appearance of I⁺ from gaseous MnI2 under electron impact (co-products: MnI + 2 e⁻) by PBE0-D3(BJ)//ωB97X-D3(BJ) (remark: not checked against measurements; includes a large, rough spin-orbit shift) -> thermochemical threshold energy at 0 K 13.61 eV
the gas-phase dissociative electron attachment e⁻ + AlH3(thf) → AlH3⁻ + THF, thf: tetrahydrofuran by ωB97M-V//ωB97X-D3(BJ) (remark: not checked against measurements) -> thermochemical threshold energy at 0 K 0.80 eV